Within r2SCAN, monoclinic Pb<sub>2</sub>YSbO<sub>6</sub> (space group C2/m, no. 12) (remark: has imaginary modes) is found to have an electronic permittivity of 5.29, a refractive index of 2.30, a birefringence of 0.033, a reflectance below the gap of 0.155, an electronic polarisability of 20.1 Å³ per formula unit and a highest polar longitudinal frequency of 686 cm-1.

trigonal BaSnTeO<sub>6</sub> (space group P312, no. 149) was studied in r2SCAN, where its electronic permittivity equals 3.23, its ionic permittivity equals 6.11, its refractive index equals 1.80, its birefringence equals 0.127, its reflectance below the gap equals 0.081 and its electronic polarisability equals 14.6 Å³ per formula unit.

trigonal YScTeO<sub>6</sub> (space group P-31c, no. 163) was studied in HSE06, where its electronic permittivity equals 3.56, its refractive index equals 1.89, its birefringence equals 0.118, its reflectance below the gap equals 0.094 and its electronic polarisability equals 12.8 Å³ per formula unit.

MgAl2Te2Se2 (space group C2) was studied in r²SCAN and r²SCAN+rVV10, where its electronic permittivity equals 5.69, its ionic permittivity equals 2.40, its refractive index equals 2.39, its birefringence equals 0.017, its reflectance below the gap equals 0.168 and its electronic polarisability equals 29.2 Å³ per formula unit.

Within r2SCAN, BaRuO5 (space group R-3c) is found to have an electronic permittivity of 4.34, an ionic permittivity of 6.02, a refractive index of 2.08, a birefringence of 0.199, a reflectance below the gap of 0.123 and an electronic polarisability of 14.6 Å³ per formula unit.

monoclinic Ba<sub>2</sub>Cu<sub>5</sub>F<sub>14</sub> (space group C2/c, no. 15) was studied in HSE06, where its electronic permittivity equals 2.44, its refractive index equals 1.56, its birefringence equals 0.037, its reflectance below the gap equals 0.048 and its electronic polarisability equals 21.5 Å³ per formula unit.

Within HSE06, CaGa2S4 (space group Fddd) is found to have an electronic permittivity of 5.00, a refractive index of 2.24, a birefringence of 0.221, a reflectance below the gap of 0.146 and an electronic polarisability of 21.1 Å³ per formula unit.

rhombohedral InZr<sub>3</sub>F<sub>15</sub> (space group R-3c, no. 167) was studied in HSE06, where its electronic permittivity equals 2.50, its refractive index equals 1.58, its birefringence equals 0.001, its reflectance below the gap equals 0.051 and its electronic polarisability equals 18.8 Å³ per formula unit.

monoclinic NaCaBe<sub>2</sub>(BO<sub>3</sub>)<sub>2</sub>F (space group Cc, no. 9) was studied in r2SCAN, where its electronic permittivity equals 2.55, its ionic permittivity equals 5.06, its refractive index equals 1.60, its birefringence equals 0.078, its reflectance below the gap equals 0.053 and its electronic polarisability equals 10.7 Å³ per formula unit.

cinnabar-type mercury(II) telluride was studied in HSE06, where its electronic permittivity equals 13.1, its refractive index equals 3.62, its birefringence equals 0.480, its reflectance below the gap equals 0.322 and its electronic polarisability equals 11.8 Å³ per formula unit. Experimentally, HgTe (F-43m) has an electronic permittivity of 14.1 (1.4e+18 carriers per cm³, 296 K, n-type, background value at plasma edge, zero field, infrared plasma reflection) and a refractive index of 3.7.

antifluorite dipotassium monoxide was studied in HSE06, where its electronic permittivity equals 2.72, its refractive index equals 1.65, its birefringence equals 0.000, its reflectance below the gap equals 0.060 and its electronic polarisability equals 5.60 Å³ per formula unit.

Within r²SCAN+U and HSE06, triclinic Ag<sub>2</sub>Co<sub>3</sub>(P<sub>2</sub>O<sub>7</sub>)<sub>2</sub> (space group P-1, no. 2) is found to have an electronic permittivity of 3.15, an ionic permittivity of 5.36, a refractive index of 1.77, a birefringence of 0.022, a reflectance below the gap of 0.078 and an electronic polarisability of 26.2 Å³ per formula unit.

monoclinic SrAgF<sub>5</sub> (space group C2/c, no. 15) was studied in HSE06, where its electronic permittivity equals 3.42, its refractive index equals 1.85, its birefringence equals 0.465, its reflectance below the gap equals 0.089 and its electronic polarisability equals 13.0 Å³ per formula unit.

BaMgTe2O7 (space group Ama2) was studied in r2SCAN, where its electronic permittivity equals 3.76, its ionic permittivity equals 10.1, its refractive index equals 1.94, its birefringence equals 0.192, its reflectance below the gap equals 0.102 and its electronic polarisability equals 17.9 Å³ per formula unit.

triclinic Li<sub>3</sub>B<sub>7</sub>O<sub>12</sub> (space group P-1, no. 2) was studied in r2SCAN, where its electronic permittivity equals 2.45, its ionic permittivity equals 3.09, its refractive index equals 1.56, its birefringence equals 0.050, its reflectance below the gap equals 0.048 and its electronic polarisability equals 16.0 Å³ per formula unit.

Within r2SCAN, monoclinic SrCa<sub>4</sub>P<sub>8</sub> (space group C2/m, no. 12) is found to have an electronic permittivity of 8.28, an ionic permittivity of 6.80, a refractive index of 2.88, a birefringence of 0.095, a reflectance below the gap of 0.234 and an electronic polarisability of 50.8 Å³ per formula unit.